DFT results

According to HSE06 hybrid DFT, a palladium atom occupying a gallium lattice site in GaAs (using elemental reference phases for the atomic chemical potentials) (remark: a hybrid suits this metal reservoir poorly; not checked against measurements) has a formation energy in the +1 charge state with the Fermi level at the valence band maximum of 1.54 eV and a formation energy in the -2 charge state with the Fermi level at the valence band maximum of 3.52 eV.
According to r2SCAN meta-GGA, the Ag-N pair (Ag on Cu's site and interstitial N) in Cu (Fm-3m) (108-site supercell, 3.06 Å apart, sharing 3 host neighbours, N beside 6 Cu) has a relaxation volume change ΔV_rel on pairing of -0.6 Å³, a maximum host-atom displacement of 0.17 Å, a q_Bader(Ag) of -0.14 e, a closest Ag-Cu contact of 2.59 Å, an Ag off-site displacement of 0.01 Å and a q_Bader(N) of -1.20 e.
According to harmonic transition-state theory on r2SCAN+rVV10//rev-vdW-DF2, BH* dissociation to B* and H* on the Mo(110) surface (remark: the same calculation in rev-vdW-DF2 missed its lab check on barriers) has a decadic logarithm of the forward rate coefficient in s⁻¹ at 200 °C of 9.3, a decadic logarithm of the forward rate coefficient in s⁻¹ at 300 °C of 9.9, a decadic logarithm of the forward rate coefficient in s⁻¹ at 400 °C of 10.3 and a log10 of the site-normalized backward rate constant in s⁻¹ at unit coverages, 300 °C of 9.2.
At the optB88-vdW//rev-vdW-DF2 level, the Hf(HI)(NH) adsorbate on the Hf/N-terminated HfN(100) facet (remark: the same calculation in rev-vdW-DF2 missed its lab check; the program warned about an electronic state; some starts fell apart, so it may be short-lived) shows a formation energy ΔE_f with respect to solid hafnium and gaseous HI, NH3 and H2 of -1.28 eV.